According to HSE06-D3(BJ)//r2SCAN+rVV10 with a ωB97M-V cluster correction, the reaction O-Sn(NMe2)3* + H → O-Sn(NMe2)2* + HNMe2 (ligand's removal by a hydrogen atom; following O-H* + Sn(NMe2)4 → O-Sn(NMe2)3* + HNMe2; the grafted Sn is bonded to one O of the surface) on α-cristobalite SiO₂(101) with 4.9 single Si-OH groups per nm² (1.63 nm² supercell) (remark: not checked against measurements; a barrierless path may exist; a lower path may exist) has a transition-state energy (relative to the separated reactants) of 0.15 eV and a reverse barrier (from the adsorbed products) of 2.62 eV. According to optB88-vdW//r2SCAN+rVV10, the reaction RuCp2 → C10H9Ru* + H* (by C-H scission; RuCp2 = bis(cyclopentadienyl)ruthenium) at a full inhibitor layer of ethanol (bound by EtOH → C2H5O* + ½ H2; 5.7 per nm²) on clean Ru(0001) surface (surface cell area 1.57 nm²) (remark: not checked against measurements; an unconfirmed saddle; the inhibitors move aside, over an unknown barrier) has a transition-state energy (relative to the separated reactants) of 0.85 eV and a shift of the transition-state energy by the inhibitor (inhibited less uninhibited surface, each at its best site) of 2.41 eV. At the optB88-vdW//r2SCAN+rVV10 level, the reaction Mo(cht)(CO)3 → Mo(cht)(CO)3* (between the inhibitors; Mo(cht)(CO)3 = tricarbonyl(cycloheptatriene)molybdenum) at a full inhibitor layer of bis(dimethylamino)dimethylsilane (bound by SiMe2(NMe2)2 → SiC4H12N* + C2H6N*; 1.3 per nm²) on bare W(110) (1.48 nm² cell) (remark: not checked against measurements; the inhibitors move aside, over an unknown barrier; the top may be a constrained point on the way into the layer) shows a transition-state energy (relative to the separated reactants) of 1.45 eV and an activation barrier (from the adsorbed state) of 2.18 eV. At the HSE06-D3(BJ)//r2SCAN+rVV10 level, the reaction O-H* + Ru(tmm)(CO)3 → O-Ru(CO)3(tmm·H)* (Ru(tmm)(CO)3 = tricarbonyl(trimethylenemethane)ruthenium) at a full inhibitor layer of acetylacetone (enol) (bound by Hacac + OH* → C5H7O2* + H2O; 3.6 per nm²) on amorphous Al₂O₃ with 7.2 OH/nm² (surface cell area 1.11 nm²) (remark: not checked against measurements; a higher saddle may lie on the way; a surface atom is drawn up, over an unknown barrier; an unconfirmed saddle; one patch of a glass that a learned potential made; the slab has a lower form) shows a transition-state energy (relative to the separated reactants) of 2.35 eV, an activation barrier (from the adsorbed state) of 2.93 eV and a shift of the transition-state energy by the inhibitor (inhibited less uninhibited surface, each at its best site) of 1.69 eV.